Computed values

| Compound | System | Method | Remark | Result |
|---|---|---|---|---|
| β-Si3N4 (0001) surface without adsorbates | C atom (bonded to 2 H and C, and to N of the surface) of intact adsorbed C2H4, coverage 0.67 per nm² | r2SCAN on r2SCAN+rVV10 geometries | the surface is metastable, as it has a lower form | Bader charge of C (ground state) 0.32 e; Bader charge of C (with the core hole, counting its charge) -0.74 e; adsorbate's gain of Bader electrons with the core hole (which overstates the charge transfer) 0.71 |
| hydroxyl-covered monoclinic HfO2(-111) with OH densities of 2.3 nm⁻² (terminal) and 2.3 nm⁻² (bridging) | C atom (in C6H14O2Ti; bonded to 3 H and C; 3.6 Å above the adsorbate-free surface's top heavy atom; one of 2 alike) of the adsorbed product of the step O-H* + O-Ti(OiPr)3* → (O)2Ti(OiPr)2* + iPrOH (earlier: Ti(OiPr)4 binds at O-H and loses OiPr as iPrOH), coverage 0.76 per nm² | r2SCAN on r2SCAN+rVV10 geometries | the product may have lower forms | Bader charge of C (ground state) 0.03 e; Bader charge of C (with the core hole, counting its charge) -1.07 e; adsorbate's gain of Bader electrons with the core hole (which overstates the charge transfer) 0.15; range of the initial-state C 1s shifts over the like atoms (highest less lowest) 0.20 eV |
| clean Mo(110) | C atom (in C4H12N2Ti; bonded to 3 H and N; C-N 1.44 Å) of the adsorbed product of the step Ti(NMe2)3* → Ti(NMe2)2* + NMe2* (earlier: Ti(NMe2)4 dissociates at its bond to NMe2), coverage 0.89 per nm² | r2SCAN on r2SCAN+rVV10 geometries | the product may have lower forms | Bader charge of C (ground state) 0.38 e |
| hydroxylated alpha-phase Al2O3 (0001) with 15.3 × 10¹⁴ bridging OH groups per cm² | C atom (in a molecule with no bond to the surface; bonded to 2 H and 2 C; one of 2 alike) of intact adsorbed trimethyl(pyrrolidino)silane, coverage 0.73 per nm² | r2SCAN on r2SCAN+rVV10 geometries | - | Bader charge of C (ground state) 0.02 e; Bader charge of C (with the core hole, counting its charge) -1.10 e; adsorbate's gain of Bader electrons with the core hole (which overstates the charge transfer) 0.07; range of the initial-state C 1s shifts over the like atoms (highest less lowest) 0.13 eV |
| bare Cu2O(111) | C atom (bonded to H, N and C; one of 2 alike) of intact adsorbed pyridine, coverage 0.81 per nm² | r2SCAN on r2SCAN+rVV10 geometries | another termination may be more stable; the surface is metastable, as it has a lower form; includes a rearrangement of the slab; less sure, as electrons probably drifted into a level that the hole pulls down | Bader charge of C (with the core hole, counting its charge) -0.72 e; adsorbate's gain of Bader electrons with the core hole (which overstates the charge transfer) 0.31 |
| (101) surface of α-cristobalite SiO2 with a single-silanol density of 4.9 nm⁻² | C atom (in C4H13N2OV; bonded to 3 H and N; one of 4 alike) of the adsorbed product of the step O-V(NMe2)3* + H2O → O-V(NMe2)2(OH)* + HNMe2 (earlier: V(NMe2)4 binds at O-H and loses NMe2 as HNMe2), coverage 0.61 per nm² | r2SCAN on r2SCAN+rVV10 geometries | the product may have lower forms | Bader charge of C (ground state) 0.36 e; Bader charge of C (with the core hole, counting its charge) -0.75 e; adsorbate's gain of Bader electrons with the core hole (which overstates the charge transfer) 0.10; range of the initial-state C 1s shifts over the like atoms (highest less lowest) 0.42 eV |
| bare diamond(100), with symmetric dimers (2×1) | surface C atom (bonded to 3 C, and to C of the adsorbate; 0.2 Å above the adsorbate-free surface's top heavy atom; one of 2 alike) beside reacted AlMe2Cl (split into CH2AlCl (on C), CH3 (on C) and H (on C)), coverage 0.99 per nm² | r2SCAN on r2SCAN+rVV10 geometries | other products may be lower | Bader charge of C (ground state) 0.02 e; Bader charge of C (with the core hole, counting its charge) -0.91 e; range of the initial-state C 1s shifts over the like atoms (highest less lowest) 0.10 eV |
| bare Ta(110) | C atom (in C4O4W; bonded to O and W, and to 3 Ta of the surface; C-O 1.40 Å, C-W 2.26 Å, C-surface Ta 2.10 to 2.38 Å; one of 2 alike) of the adsorbed product of the step W(CO)5* → W(CO)4* + CO* (earlier: W(CO)6 dissociates at its bond to CO), coverage 0.81 per nm² | r2SCAN on r2SCAN+rVV10 geometries | the product may have lower forms | Bader charge of C (ground state) -0.50 e; Bader charge of C (with the core hole, counting its charge) -0.85 e; adsorbate's gain of Bader electrons with the core hole (which overstates the charge transfer) 0.98 |
| clean Ir(111) | C atom (bonded to 2 H, N and C; one of 6 alike) of intact adsorbed Ta(NtBu)(NEt2)3, coverage 0.63 per nm² | r2SCAN on r2SCAN+rVV10 geometries | - | Bader charge of C (ground state) 0.29 e; Bader charge of C (with the core hole, counting its charge) -0.76 e; adsorbate's gain of Bader electrons with the core hole (which overstates the charge transfer) 0.59; range of the initial-state C 1s shifts over the like atoms (highest less lowest) 0.65 eV |